DFT results

According to GW (G₀W₀@HSE06), Mg4STe3 (R3m) has a calculated band gap of 3.45 eV.

According to r2SCAN, TaFePtPd intermetallic (I-4m2) (+2% biaxial strain in the (001) plane) has a volume of 15.0 Å³ per atom.

According to PET-OMat-S (machine-learned potential), Heusler MnPd2In (at 2.5 GPa) has a volume of 16.2 Å³ per atom.

At the HSE06 level, spinel CdIn2O4 (-0.5% uniaxial strain along [001]) shows a calculated band gap of 2.54 eV.

According to mTASK, CaPtN (calcium platinum nitride) (P4_2/mmc) has a density of states within about 0.2 eV of the Fermi level of 0.254 states/eV per atom.

According to PET-OMat-S (machine-learned potential), ZrNi2Si2 (I4/mmm) (-2.25% biaxial strain in the (110) plane) (remark: without LO-TO splitting) has a top optical phonon of 522 cm⁻¹.

According to HSE06, Mg3MoP4 (Pmn21) (+0.5% uniaxial strain along [100]) has a longest distance from Mg to its first shell of neighbours of 2.593 Å and a mean transverse strain of -0.199 %.

According to PBEsol, Li2CuBiS4 (lithium copper bismuth sulfide) (I-42m) has an elastic Debye temperature of 217.9 K.